When the band of the Si-O stretch of O bonded to Hf and Si (mixed with the antisymmetric Hf-O stretch of O bonded to Hf and Si; the lower in wavenumber of 2 such; one mode per cell) at the reacting site after the step Hf-O-H* + SiMe3(NMe2) → Hf-O-SiMe3* + HNMe2 (earlier: HfCl4 binds at O-H and loses Cl as HCl, then H2O replaces the grafted group's Cl with OH, releasing HCl (three times)) on hydroxylated (101) face of α-cristobalite SiO2 with 4.9 OH nm⁻² present as single silanols (1.6 nm² supercell) is calculated with rev-vdW-DF2 (remark: such values missed their lab check in r2SCAN+rVV10; another conformer than in r2SCAN+rVV10; the product may have lower forms), the harmonic wavenumber is 902 cm-1.